Compound  Space group  experimental value  Method  Refractive index n  Optical birefringence
tetragonal Cs2MgF4  I4/mmm, No. 139  -  r2SCAN, of the electrons alone, at long wavelengths  1.523  0.009
tetragonal LiBO2  I-42d, No. 122  -  r2SCAN, of the electrons alone, at long wavelengths  1.677  0.020
BiTaO4  C2/c  -  PBEsol, of the electrons alone, at long wavelengths  2.525  0.167
ilmenite-type LiNbO3  -  LiNbO3 (R3c): size of the birefringence 0.0898 (single crystal, at 650 nm); LiNbO3 (trigonal, R3c): refractive index 2.286 (at 633 nm)  r2SCAN, of the electrons alone, at long wavelengths  2.037  0.386
tetragonal Na2PtCl4  P4/m, No. 83  -  r2SCAN, of the electrons alone, at long wavelengths  1.705  0.123
cubic CsKO  F-43m, No. 216  -  r2SCAN, of the electrons alone, at long wavelengths  1.872  0.000
rhombohedral YbZrO3  R3c, No. 161  -  r2SCAN, of the electrons alone, at long wavelengths  2.952  0.179
cubic TiIrP  F-43m, No. 216  -  r2SCAN, of the electrons alone, at long wavelengths  3.970  0.000
rhombohedral NaTaO3  R3c, No. 161  -  PBEsol, of the electrons alone, at long wavelengths  2.268  0.004
rhombohedral BaTiF6  R-3m, No. 166  -  r2SCAN, of the electrons alone, at long wavelengths  1.590  0.042
tetragonal Ca2BeGe2O7  P-421m, No. 113  -  PBEsol, of the electrons alone, at long wavelengths  1.828  0.016
tetragonal LiSrN  P42/mmc, No. 131  -  r2SCAN, of the electrons alone  2.422  0.226
monoclinic Cs4NaHf3H2F19  P21/m, No. 11  -  r2SCAN, of the electrons alone, at long wavelengths  1.468  0.021
cubic Cs2NaInF6  Fm-3m, No. 225  -  r2SCAN, of the electrons alone, at long wavelengths  1.505  0.000
orthorhombic BaCaGa4O8  Imm2, No. 44  -  r2SCAN, of the electrons alone, at long wavelengths  1.822  0.043
orthorhombic S2I2  Aea2, No. 41  -  r2SCAN, of the electrons alone, at long wavelengths  2.534  1.337
trigonal SnGe2S3  P3m1, No. 156  -  r2SCAN, of the electrons alone, at long wavelengths  2.600  0.622
rhombohedral RbHClF  R3m, No. 160  -  r2SCAN, of the electrons alone, at long wavelengths  1.374  0.052
monoclinic VO2F  Cc, No. 9  -  r2SCAN, of the electrons alone  2.211  0.539
orthorhombic KNO2  Imm2, No. 44  KNO2 (R-3m): refractive index 1.4 (at 589 nm, along c)  r2SCAN, of the electrons alone, at long wavelengths  1.423  0.218
monoclinic Rb4WRe2O12  C2, No. 5  -  r2SCAN, of the electrons alone, at long wavelengths  1.558  0.005
orthorhombic Na5AsS4F2  Amm2, No. 38  -  r2SCAN, of the electrons alone, at long wavelengths  1.808  0.070
orthorhombic Dy2Ti3O9  Pnma, No. 62  -  r2SCAN, of the electrons alone, at long wavelengths  2.299  0.015
trigonal ThAg2P2  P-3m1, No. 164  -  r2SCAN, of the electrons alone, at long wavelengths  3.820  0.152